Calculated properties

Calculations on the (110) facet of FeB-type ZrGe with r2SCAN meta-GGA yield a surface energy of 1.49 J/m2.
With r2SCAN meta-GGA, we obtain for the (102) facet of Ba$_2$MnGe$_2$O$_7$ (space group No. 113) a surface energy of 0.90 J/m2.
Calculations on the (100) facet of monoclinic LaPt$_2$Ge$_2$ (space group No. 14) with r2SCAN meta-GGA yield a surface energy of 1.31 J/m2.
With r2SCAN meta-GGA, we obtain for the (105) facet of Sc$_5$Cu$_2$ (space group No. 139) a surface energy of 1.37 J/m2.